Calculated properties

crystal & space group & case & theory & remark & total energy minus that of the Pmm2 configuration in which 100% of pairs are unlike [meV per atom] \\
\hline
MgCu2ZnO4 & Pmm2 & Pmm2 order with 67% unlike pairs & r2SCAN-L & doubtful: it includes the strain energy of another functional's geometry & 32.07 \\